## S at the Σ27 (115)[1-10] symmetric tilt grain boundary in fcc Cu, GB solute coverage = 1.0 atoms nm⁻²
PBEsol results
remark: the same calculation in r2SCAN missed its lab check; may depend on the cell's size
min. E_seg, E(most stable segregation site) − E(most stable site in bulk Cu): -0.33 eV